First-principles data

RPA@PBEsol gives Si2MoVN4 [P3m1] (remark: doubtful: it includes the strain energy of another functional's geometry) an energy of formation of -0.44 eV per atom.
DFT-r2SCAN gives PtCu [#221] an energy of formation of -0.13 eV per atom.
DFT-HSE06 gives ordered Mg0.25Hg0.125Zn0.625Se [#156] an energy of formation of -0.92 eV per atom.
DFT (LDA) gives ordered Al0.25Ga0.75P0.75As0.25 [#160] an energy of formation of -0.42 eV per atom.